Calculated properties

Task: estimate the r²SCAN result for KMgBi [P4/nmm].
Answer: lowest optical phonon at the zone centre (negative if imaginary) 57.94 cm⁻¹

Q: What does rigid-ion Morse (force field) give for monoclinic MgSiO3 [C2/m] (ε_biax = +3% in the (100) plane)?
A: The lowest optical phonon at the zone centre (negative if imaginary) is 162.9 cm⁻¹.

Task: estimate the GGA-PBEsol result for trigonal InAlN2 [P3m1] (under an applied pressure of 3 GPa).
Answer: lowest optical phonon at the zone centre (negative if imaginary) 140.3 cm⁻¹

Q: What does PET-OMAD-S+D3(BJ) (machine-learned potential) give for trigonal In3GaTe2Se2 [P3m1]?
A: The lowest optical phonon at the zone centre (negative if imaginary) is 21.63 cm⁻¹.

Task: estimate the GGA-PBE result for trigonal LuCuNBr [P3m1].
Answer: lowest optical phonon at the zone centre (negative if imaginary) -32.03 cm⁻¹

Q: What does MACE-MPA-0 (machine-learned potential) give for monoclinic CoPt2NiSi4 [Pm]?
A: The lowest optical phonon at the zone centre (negative if imaginary) is 87.74 cm⁻¹.

Task: estimate the rVV10 result for orthorhombic AgNO2 [Imm2] (uniaxial strain ∥ [100]: +2.4%, transverse dimensions constant).
Answer: lowest optical phonon at the zone centre (negative if imaginary) 52.34 cm⁻¹

Q: What does GGA-PBE give for rhombohedral BiMnO3 [R3] (remark: not the ground state)?
A: The lowest optical phonon at the zone centre (negative if imaginary) is 82.35 cm⁻¹.

Task: estimate the GGA-PBE result for hexagonal Li3As [P6_3/mmc].
Answer: lowest optical phonon at the zone centre (negative if imaginary) 80.16 cm⁻¹, mean electronic relative permittivity 7.554 and long-wavelength refractive index (mean over directions) 2.748
In the lab, it shows a refractive index of 2.28 (at 589 nm).

Task: estimate the MACE-MPA-0+D3(BJ) (machine-learned potential) result for monoclinic Mg4TiSnO8 [P2/m].
Answer: lowest optical phonon at the zone centre (negative if imaginary) -88.75 cm⁻¹

Task: estimate the PBE+D3(BJ) result for tetragonal CdTeMoO6 [P-42_1m] (ε_biax = +1% in the (001) plane).
Answer: lowest optical phonon at the zone centre (negative if imaginary) 46.63 cm⁻¹

Task: estimate the PBE+D3 result for LiC [Immm] (+4.5% biaxial strain in the (001) plane).
Answer: lowest optical phonon at the zone centre (negative if imaginary) 263.2 cm⁻¹

Q: What does SevenNet-0 (machine-learned potential) give for orthorhombic Ru11Mo [Pmm2]?
A: The lowest optical phonon at the zone centre (negative if imaginary) is -114.6 cm⁻¹.

Task: estimate the MACE-MPA-0 (machine-learned potential) result for tetragonal Fe4Pt [I4/mmm].
Answer: lowest optical phonon at the zone centre (negative if imaginary) 108.8 cm⁻¹

Task: estimate the SevenNet-0 (machine-learned potential) result for hexagonal La2ScFeO6 [P-6m2] (remark: not the ground state).
Answer: lowest optical phonon at the zone centre (negative if imaginary) 64.72 cm⁻¹

Q: What does PET-OMAD-S (machine-learned potential) give for marcasite FeS2 [Pnnm] (ε_biax = -1% in the (001) plane)?
A: The lowest optical phonon at the zone centre (negative if imaginary) is 198.5 cm⁻¹.

Q: What does GGA-PBE give for tetragonal MgZnO2 [P4/mmm]?
A: The lowest optical phonon at the zone centre (negative if imaginary) is 181.2 cm⁻¹ and the mean electronic relative permittivity is 4.308.

Task: estimate the MACE-MPA-0 (machine-learned potential) result for trigonal GdLaO3 [P3m1].
Answer: lowest optical phonon at the zone centre (negative if imaginary) 90.14 cm⁻¹

Q: What does MACE-MPA-0 (machine-learned potential) give for tetragonal Sr2ZrSnO6 [I4/m]?
A: The lowest optical phonon at the zone centre (negative if imaginary) is -80.53 cm⁻¹.

Q: What does rev-vdW-DF2 give for SnGeS2 [Pmc21]?
A: The lowest optical phonon at the zone centre (negative if imaginary) is 41.03 cm⁻¹.

Q: What does PET-MAD-S 1.6 (machine-learned potential) give for tetragonal CdHgTe2 [P-4m2] (under uniaxial strain of -1% in the [100] direction)?
A: The lowest optical phonon at the zone centre (negative if imaginary) is 15.20 cm⁻¹.

Task: estimate the PET-OMat-S (machine-learned potential) result for trigonal InAl2N3 [P3m1] (under uniaxial strain of +1% in the [11-20] direction).
Answer: lowest optical phonon at the zone centre (negative if imaginary) 112.9 cm⁻¹

Q: What does r²SCAN give for trigonal Ga3AlSb4 [P3m1]?
A: The lowest optical phonon at the zone centre (negative if imaginary) is 40.14 cm⁻¹.

Q: What does MACE-MPA-0 (machine-learned potential) give for orthorhombic Ca3Ti2SnO9 [Amm2]?
A: The lowest optical phonon at the zone centre (negative if imaginary) is 117.5 cm⁻¹.

Task: estimate the revPBE+D3(BJ) result for tetragonal NaMgAs [P4/nmm] (ε_biax = +2.4% in the (001) plane).
Answer: lowest optical phonon at the zone centre (negative if imaginary) 93.47 cm⁻¹

Q: What does r²SCAN give for monoclinic Mg2CdZn3O6 [Cm]?
A: The lowest optical phonon at the zone centre (negative if imaginary) is 61.42 cm⁻¹, the mean electronic relative permittivity is 3.878 and the long-wavelength refractive index (mean over directions) is 1.969.

Task: estimate the GGA-PBEsol result for orthorhombic TaW [Cmme].
Answer: lowest optical phonon at the zone centre (negative if imaginary) 93.04 cm⁻¹

Task: estimate the PBE+D3(BJ) result for 1T-HfSe2 (+3% [11-20]/[0001] shear strain).
Answer: lowest optical phonon at the zone centre (negative if imaginary) 92.69 cm⁻¹

Task: estimate the PET-OMat-S (machine-learned potential) result for tetragonal Pb2GaSbO6 [P4/mmm].
Answer: lowest optical phonon at the zone centre (negative if imaginary) -63.40 cm⁻¹

Q: What does PET-MAD-S 1.6 (machine-learned potential) give for cubic PaIr3 [Pm-3m] (ε_biax = -1.2% in the (001) plane)?
A: The lowest optical phonon at the zone centre (negative if imaginary) is 81.35 cm⁻¹.

Q: What does MACE-MPA-0 (machine-learned potential) give for Cu4SiCO6 [C2]?
A: The lowest optical phonon at the zone centre (negative if imaginary) is 56.40 cm⁻¹.

Q: What does PET-OMat-S (machine-learned potential) give for NiAs-type MnSe [P63/mmc] (-2% biaxial strain in the (0001) plane)?
A: The lowest optical phonon at the zone centre (negative if imaginary) is 135.3 cm⁻¹.